{"compound": "LaPd5Sb2", "space_group": "Immm, No. 71", "method": "r²SCAN", "DOS(EF) [per eV per atom]": 0.58}
{"compound": "RbLiAg2Br4", "space_group": "I222, No. 23", "method": "HSE06", "calculated minimum direct band gap [eV]": 3.68, "calculated band gap including spin-orbit coupling [eV]": 2.50}
{"compound": "MgNi6Sb", "space_group": "Pmm2, No. 25", "method": "r²SCAN", "plasma energy ħω_p [eV]": 2.46, "root mean square (RMS) electron velocity on the Fermi surface [×10⁵ m/s]": 2.09, "ρ0λ product [×10⁻¹⁶ Ω m²]": 18.9, "smallest principal plasma frequency [eV]": 1.89, "ωp,max [eV]": 3.16, "resistivity × MFP along the best axis [×10⁻¹⁶ Ω m²]": 12.1}
{"compound": "MgRuSi", "space_group": "Fmmm", "method": "r²SCAN", "ΔEf [eV atom⁻¹]": -0.5}
{"compound": "CaGe2NbO7", "space_group": "C2, No. 5", "method": "HSE06", "magnitude of the largest Nb magnetic moment within atomic spheres [μ_B]": 0.48}
{"compound": "CsMnH3", "space_group": "P6_3/mmc, No. 194", "method": "r²SCAN", "net spin moment [μB/atom]": 0.0}
{"compound": "KSrUBr6", "space_group": "P-31c", "method": "r2SCAN+U shifted to the HSE06 gap", "refractive index n (λ → ∞)": 1.71, "high-frequency dielectric constant ε∞": 2.94, "refractive index n (λ = 589 nm)": 1.76, "birefringence in the long-wavelength limit": 0.022, "589 nm birefringence": 0.025, "constringence": 21}
{"compound": "Sr3GeS4", "space_group": "Pmm2, No. 25", "method": "r2SCAN+rVV10", "electron m* (∥ c) [m_0]": 0.38, "electron effective mass me* along the a direction [m_0]": 0.60, "me* along b [m_0]": 20}